Task: estimate the HSE12s result for neutral Bᵢ in monoclinic Ba₃Au₂In₇ intermetallic in C2/m (36 atoms/cell).
Answer: density of states within about 0.4 eV of the Fermi level 0.386 states/eV per atom

Task: estimate the r2SCAN meta-GGA result for the (100) surface of SrRh2Ga2 in P4/nmm (4.3 Å film).
Answer: work function 3.17 eV

Task: estimate the DFT (PBEsol) result for neutral V_Pd (site 1 of 3) in tetragonal As3 Ge1 Pd4 Sr2 in P-4m2 (relative to the pure elements, supercell of 30 atoms) (remark: doubtful: it relaxed to a cell whose proportions differ from the given one's by over 8%).
Answer: defect formation energy 1.20 eV

Task: estimate the r²SCAN+rVV10 result for a neutral O vacancy (site 4 of 5) in NaBaScSi2O7 in P21/m (24-atom cell, from the pure elements).
Answer: defect formation energy 6.31 eV